[LAK on r2SCAN geometries] amorphous InGaZnO₄, O atom (neighbours Ga at 2.04 Å (which has 5 O), In at 2.12 Å (6 O), In at 2.13 Å (5 O), In at 2.49 Å (5 O); 2.61 Å from the defect) at an O vacancy (charge +1; the missing O was bonded to 3 In and 1 Zn; nearest metals In at 2.1 Å, In at 2.3 Å, In at 2.4 Å, Zn at 2.4 Å and Zn at 3.0 Å) (remark: a learned potential made the glass; it may ionize in a larger cell; this form is never the stable one in HSE06): net s spin on the atom (in its PAW sphere) = 0.010 electrons, net p spin on the atom (in its PAW sphere) = 0.037 electrons
[LAK on r2SCAN geometries] amorphous indium gallium zinc oxide with an atomic ratio of In:Ga:Zn = 1:3:6, O atom (neighbours Ga at 1.81 Å (which has 3 O), Ga at 2.07 Å (5 O), In at 2.16 Å (5 O), Zn at 2.34 Å (5 O); 3.1 Å from the defect) at an O vacancy (charge +1; the missing O was bonded to 2 Ga and 1 Zn; nearest metals Ga at 1.6 Å, Ga at 1.8 Å, Zn at 2.5 Å, Ga at 3.4 Å and Zn at 3.5 Å) (remark: a learned potential made the glass; this form is never the stable one in HSE06): net s spin on the atom (in its PAW sphere) = 0.002 electrons, net p spin on the atom (in its PAW sphere) = 0.068 electrons
[DFT (r2SCAN)] amorphous indium gallium zinc oxide with an atomic ratio of In:Ga:Zn = 2:1:2, Ga atom (neighbours O at 1.82, 1.86, 1.94 and 2.20 Å; nearest metal Zn at 2.92 Å; 1.7 Å from the defect) at an O vacancy (charge +1; the missing O was bonded to 1 In and 2 Ga; nearest metals Ga at 1.7 Å, Ga at 1.9 Å, In at 2.6 Å, Ga at 3.1 Å and Zn at 3.4 Å) (remark: a learned potential made the glass; this form is never the stable one in HSE06): net s spin on the atom (in its PAW sphere) = 0.044 electrons, net p spin on the atom (in its PAW sphere) = 0.061 electrons, net d spin on the atom (in its PAW sphere) = 0.010 electrons
[DFT (r2SCAN)] amorphous indium gallium zinc oxide with an atomic ratio of In:Ga:Zn = 4:1:1, In atom (neighbours O at 2.11, 2.12, 2.14, 2.26, 2.32 and 2.38 Å; H at 2.20 Å; nearest metal In at 3.24 Å; 2.2 Å from the defect) at interstitial H (charge 0; as H on metal; nearest metals In at 2.2 Å, In at 2.6 Å, Ga at 2.6 Å, In at 2.7 Å and In at 3.0 Å) (remark: a learned potential made the glass; the structure isn't a minimum in HSE06; this form is never the stable one in HSE06): net s spin on the atom (in its PAW sphere) = -0.013 electrons, net p spin on the atom (in its PAW sphere) = -0.004 electrons, net d spin on the atom (in its PAW sphere) = 0.011 electrons
[HSE06 on r2SCAN geometries] amorphous In-Zn oxide (In:Zn = 1:1), O atom (neighbours Zn at 2.04 Å (which has 4 O), In at 2.21 Å (5 O), In at 2.26 Å (5 O), In at 2.34 Å (6 O); 3.02 Å from the defect) at an O vacancy (charge +1; the missing O was bonded to 2 In and 3 Zn; nearest metals Zn at 1.9 Å, In at 2.2 Å, Zn at 2.4 Å, Zn at 2.6 Å and In at 2.6 Å) (remark: a learned potential made the glass; it may ionize in a larger cell; this form is never the stable one in HSE06): net s spin on the atom (in its PAW sphere) = 0.006 electrons, net p spin on the atom (in its PAW sphere) = 0.044 electrons
[HSE06 on r2SCAN geometries] amorphous In-Ga mixed oxide with a molar In-to-Ga ratio of 2:1, O atom (neighbours Ga at 1.87 Å (which has 4 O), Ga at 1.88 Å (3 O), Ga at 2.10 Å (6 O); 2.67 Å from the defect) at an O vacancy (charge +1; the missing O was bonded to 2 In and 2 Ga; nearest metals Ga at 1.8 Å, In at 2.5 Å, Ga at 2.6 Å, In at 2.8 Å and Ga at 3.4 Å) (remark: a learned potential made the glass; it may ionize in a larger cell; this form is never the stable one in HSE06): net s spin on the atom (in its PAW sphere) = 0.010 electrons, net p spin on the atom (in its PAW sphere) = 0.057 electrons
[LAK on r2SCAN geometries] amorphous indium gallium zinc oxide with an atomic ratio of In:Ga:Zn = 5:1:6, O atom (neighbours Zn at 1.98 Å (which has 4 O), Zn at 2.00 Å (4 O), In at 2.14 Å (4 O), In at 2.23 Å (6 O); 3.18 Å from the defect) at an O vacancy (charge +1; the missing O was bonded to 2 In and 2 Zn; nearest metals In at 1.7 Å, In at 2.1 Å, Zn at 2.4 Å, Zn at 2.7 Å and Zn at 2.9 Å) (remark: a learned potential made the glass; it may ionize in a larger cell; this form is never the stable one in HSE06): net s spin on the atom (in its PAW sphere) = 0.006 electrons, net p spin on the atom (in its PAW sphere) = 0.064 electrons
[DFT (r2SCAN)] amorphous In-Ga-Zn oxide (In:Ga:Zn = 1:3:2), In atom (neighbours O at 2.06, 2.09, 2.22, 2.36 and 2.42 Å; nearest metal Zn at 2.93 Å; 2.07 Å from the defect) with the most spin in its sphere at an O vacancy (charge +1; the missing O was bonded to 2 In, 1 Ga and 1 Zn; nearest metals In at 2.1 Å, Zn at 2.2 Å, In at 2.4 Å, Ga at 3.0 Å and Zn at 3.1 Å) (remark: a learned potential made the glass; this form is never the stable one in HSE06): net s spin on the atom (in its PAW sphere) = 0.079 electrons, net p spin on the atom (in its PAW sphere) = 0.046 electrons, net d spin on the atom (in its PAW sphere) = 0.008 electrons
[HSE06 on r2SCAN geometries] amorphous In-Ga mixed oxide with a molar In-to-Ga ratio of 3:1, In atom (neighbours O at 2.04, 2.04, 2.06 and 2.20 Å; nearest metal Ga at 3.20 Å; 2.06 Å from the defect) at an O vacancy (charge +1; the missing O was bonded to 3 In and 1 Ga; nearest metals Ga at 1.9 Å, In at 2.1 Å, In at 2.4 Å, In at 2.5 Å and In at 3.7 Å) (remark: a learned potential made the glass; this form is never the stable one in HSE06): net s spin on the atom (in its PAW sphere) = 0.018 electrons, net p spin on the atom (in its PAW sphere) = 0.022 electrons, net d spin on the atom (in its PAW sphere) = 0.012 electrons
[DFT (r2SCAN)] amorphous indium gallium zinc oxide with an atomic ratio of In:Ga:Zn = 3:1:2, O atom (neighbours Zn at 1.83 Å (which has 3 O), In at 2.07 Å (6 O), In at 2.08 Å (5 O); 2.52 Å from the defect) at an O vacancy holding two H (charge +1; as two H on metals; the missing O was bonded to 2 In, 1 Ga and 1 Zn; nearest metals In at 2.1 Å, In at 2.1 Å, Ga at 2.3 Å, Zn at 2.8 Å and Ga at 3.3 Å) (remark: a learned potential made the glass; this form is never the stable one in HSE06): net s spin on the atom (in its PAW sphere) = 0.003 electrons, net p spin on the atom (in its PAW sphere) = 0.123 electrons
[LAK on r2SCAN geometries] amorphous indium gallium zinc oxide with an atomic ratio of In:Ga:Zn = 2:1:1, In atom (neighbours O at 2.13, 2.20, 2.21, 2.23, 2.23 and 2.25 Å; nearest metal Zn at 3.08 Å; 4.31 Å from the defect) at interstitial H (charge 0; as H on metal; nearest metals Zn at 1.7 Å, In at 2.5 Å, Ga at 2.6 Å, In at 2.7 Å and In at 2.7 Å) (remark: a learned potential made the glass; this form is never the stable one in HSE06): net s spin on the atom (in its PAW sphere) = -0.002 electrons, net p spin on the atom (in its PAW sphere) = -0.001 electrons, net d spin on the atom (in its PAW sphere) = 0.001 electrons
[DFT (r2SCAN)] amorphous In-Ga mixed oxide with a molar In-to-Ga ratio of 1:2, Ga atom (neighbours O at 1.79, 1.83 and 1.88 Å; nearest metal Ga at 2.85 Å; 1.74 Å from the defect) at an O vacancy (charge +1; the missing O was bonded to 2 Ga; nearest metals Ga at 1.7 Å, Ga at 1.9 Å, Ga at 2.6 Å, In at 3.3 Å and In at 3.6 Å) (remark: a learned potential made the glass; this form is never the stable one in HSE06): net s spin on the atom (in its PAW sphere) = 0.036 electrons, net p spin on the atom (in its PAW sphere) = 0.073 electrons, net d spin on the atom (in its PAW sphere) = 0.016 electrons
[LAK on r2SCAN geometries] amorphous Ga2O3, O atom (neighbours Ga at 1.85 Å (which has 4 O), Ga at 1.89 Å (3 O), Ga at 2.02 Å (5 O); 3.1 Å from the defect) at an O vacancy (charge +1; the missing O was bonded to 3 Ga; nearest metals Ga at 1.9 Å, Ga at 2.0 Å, Ga at 2.2 Å, Ga at 3.1 Å and Ga at 3.3 Å) (remark: a learned potential made the glass; this form is never the stable one in HSE06): net s spin on the atom (in its PAW sphere) = 0.006 electrons, net p spin on the atom (in its PAW sphere) = 0.048 electrons
[HSE06 on r2SCAN geometries] amorphous In-Ga-Zn oxide (In:Ga:Zn = 1:2:1), Ga atom (neighbours O at 1.85, 1.85 and 1.86 Å; nearest metal Zn at 3.05 Å; 1.82 Å from the defect) with the most spin in its sphere at an O vacancy (charge +1; the missing O was bonded to 1 In, 2 Ga and 1 Zn; nearest metals Ga at 1.8 Å, Zn at 2.3 Å, Ga at 2.4 Å, In at 2.5 Å and Ga at 3.6 Å) (remark: a learned potential made the glass; this form is never the stable one in HSE06): net s spin on the atom (in its PAW sphere) = 0.108 electrons, net p spin on the atom (in its PAW sphere) = 0.110 electrons, net d spin on the atom (in its PAW sphere) = 0.009 electrons
[LAK on r2SCAN geometries] amorphous In-Ga-Zn oxide (In:Ga:Zn = 1:1:2), O atom (neighbours Zn at 1.86 Å (which has 3 O), Ga at 1.87 Å (4 O), In at 2.27 Å (6 O); 3.2 Å from the defect) at an O vacancy (charge +1; the missing O was bonded to 1 In, 1 Ga and 2 Zn; nearest metals In at 1.8 Å, Zn at 2.4 Å, Zn at 2.4 Å, Ga at 2.7 Å and Zn at 3.4 Å) (remark: a learned potential made the glass; this form is never the stable one in HSE06): net s spin on the atom (in its PAW sphere) = 0.002 electrons, net p spin on the atom (in its PAW sphere) = 0.058 electrons
[DFT (r2SCAN)] amorphous indium gallium zinc oxide with an atomic ratio of In:Ga:Zn = 3:1:1, In atom (neighbours O at 2.05, 2.14, 2.19 and 2.30 Å; nearest metal Zn at 3.01 Å; 2.12 Å from the defect) with the most spin in its sphere at an O vacancy (charge +1; the missing O was bonded to 4 In; nearest metals In at 2.1 Å, In at 2.2 Å, In at 2.5 Å, In at 2.6 Å and In at 3.6 Å) (remark: a learned potential made the glass; the structure isn't a minimum in HSE06; this form is never the stable one in HSE06): net s spin on the atom (in its PAW sphere) = 0.067 electrons, net p spin on the atom (in its PAW sphere) = 0.065 electrons, net d spin on the atom (in its PAW sphere) = 0.010 electrons
[LAK on r2SCAN geometries] amorphous Ga-Zn oxide (Ga:Zn = 5:1), Zn atom (neighbours O at 1.96, 1.96, 2.02 and 2.11 Å; nearest metal Ga at 2.88 Å; 4.61 Å from the defect) at an O vacancy (charge +1; the missing O was bonded to 2 Ga and 1 Zn; nearest metals Ga at 1.5 Å, Zn at 2.3 Å, Ga at 2.4 Å, Ga at 3.0 Å and Zn at 3.5 Å) (remark: a learned potential made the glass; this form is never the stable one in HSE06): net s spin on the atom (in its PAW sphere) = 0.002 electrons, net p spin on the atom (in its PAW sphere) = 0.001 electrons, net d spin on the atom (in its PAW sphere) = 0.003 electrons
[DFT (r2SCAN)] amorphous indium gallium zinc oxide with an atomic ratio of In:Ga:Zn = 10:1:1, In atom (neighbours O at 2.02, 2.06, 2.07 and 2.08 Å; nearest metal In at 3.14 Å; 3.05 Å from the defect) at an O vacancy holding one H (charge 0; as H on metal; the missing O was bonded to 3 In; nearest metals In at 2.1 Å, In at 2.1 Å, In at 3.1 Å, In at 3.7 Å and Ga at 3.7 Å) (remark: a learned potential made the glass; it may ionize in a larger cell; this form is never the stable one in HSE06): net s spin on the atom (in its PAW sphere) = 0.012 electrons, net p spin on the atom (in its PAW sphere) = 0.007 electrons, net d spin on the atom (in its PAW sphere) = 0.001 electrons
[DFT (r2SCAN)] amorphous Ga-Zn oxide (Ga:Zn = 1:1), Zn atom (neighbours O at 1.87, 1.92 and 1.97 Å; nearest metal Ga at 2.90 Å; 2.08 Å from the defect) at an O vacancy (charge +1; the missing O was bonded to 1 Ga and 2 Zn; nearest metals Ga at 1.8 Å, Zn at 2.1 Å, Zn at 2.2 Å, Ga at 2.9 Å and Ga at 3.3 Å) (remark: a learned potential made the glass; this form is never the stable one in HSE06): net s spin on the atom (in its PAW sphere) = 0.039 electrons, net p spin on the atom (in its PAW sphere) = 0.043 electrons, net d spin on the atom (in its PAW sphere) = 0.008 electrons
[LAK on r2SCAN geometries] amorphous indium gallium zinc oxide with an atomic ratio of In:Ga:Zn = 5:1:3, O atom (neighbours Zn at 1.93 Å (which has 3 O), In at 2.18 Å (5 O), In at 2.22 Å (5 O), In at 2.24 Å (5 O); 2.61 Å from the defect) at an O vacancy (charge +1; the missing O was bonded to 2 In and 2 Zn; nearest metals Zn at 2.0 Å, Zn at 2.0 Å, In at 2.5 Å, In at 2.7 Å and Zn at 2.8 Å) (remark: a learned potential made the glass; it may ionize in a larger cell; this form is never the stable one in HSE06): net s spin on the atom (in its PAW sphere) = 0.005 electrons, net p spin on the atom (in its PAW sphere) = 0.037 electrons
[HSE06 on r2SCAN geometries] amorphous Ga-Zn oxide (Ga:Zn = 1:2), Ga atom (neighbours O at 1.86, 1.93, 1.98 and 1.99 Å; nearest metal Ga at 2.83 Å; 1.75 Å from the defect) with the most spin in its sphere at an O vacancy (charge +1; the missing O was bonded to 1 Ga and 2 Zn; nearest metals Ga at 1.8 Å, Zn at 2.1 Å, Zn at 2.3 Å, Zn at 3.2 Å and Ga at 3.4 Å) (remark: a learned potential made the glass; it may ionize in a larger cell; this form is never the stable one in HSE06): net s spin on the atom (in its PAW sphere) = 0.084 electrons, net p spin on the atom (in its PAW sphere) = 0.059 electrons, net d spin on the atom (in its PAW sphere) = 0.011 electrons
[HSE06 on r2SCAN geometries] amorphous indium gallium zinc oxide with an atomic ratio of In:Ga:Zn = 2:1:3, Ga atom (neighbours O at 1.81, 1.84 and 1.86 Å; nearest metal Zn at 2.88 Å; 1.84 Å from the defect) with the most spin in its sphere at an O vacancy (charge +1; the missing O was bonded to 1 Ga and 3 Zn; nearest metals Ga at 1.8 Å, Zn at 1.9 Å, Zn at 2.4 Å, Zn at 2.4 Å and Zn at 3.3 Å) (remark: a learned potential made the glass; it may ionize in a larger cell; this form is never the stable one in HSE06): net s spin on the atom (in its PAW sphere) = 0.050 electrons, net p spin on the atom (in its PAW sphere) = 0.076 electrons, net d spin on the atom (in its PAW sphere) = 0.014 electrons
[LAK on r2SCAN geometries] amorphous indium gallium zinc oxide with an atomic ratio of In:Ga:Zn = 3:2:1, Ga atom (neighbours O at 1.84, 1.87 and 1.87 Å; nearest metal Ga at 3.17 Å; 1.9 Å from the defect) with the most spin in its sphere at an O vacancy (charge +1; the missing O was bonded to 1 In, 1 Ga and 1 Zn; nearest metals Ga at 1.9 Å, Zn at 2.5 Å, In at 2.6 Å, In at 3.1 Å and Ga at 3.4 Å) (remark: a learned potential made the glass; it may ionize in a larger cell; this form is never the stable one in HSE06): net s spin on the atom (in its PAW sphere) = 0.134 electrons, net p spin on the atom (in its PAW sphere) = 0.112 electrons, net d spin on the atom (in its PAW sphere) = 0.001 electrons
[LAK on r2SCAN geometries] amorphous Ga-Zn mixed oxide with a molar Ga-to-Zn ratio of 2:1, Ga atom (neighbours O at 1.82, 1.84 and 1.88 Å; nearest metal Ga at 2.74 Å; 1.58 Å from the defect) with the most spin in its sphere at an O vacancy (charge +1; the missing O was bonded to 3 Ga; nearest metals Ga at 1.6 Å, Ga at 1.9 Å, Ga at 2.1 Å, Zn at 3.2 Å and Ga at 3.2 Å) (remark: a learned potential made the glass; this form is never the stable one in HSE06): net s spin on the atom (in its PAW sphere) = 0.069 electrons, net p spin on the atom (in its PAW sphere) = 0.079 electrons, net d spin on the atom (in its PAW sphere) = 0.011 electrons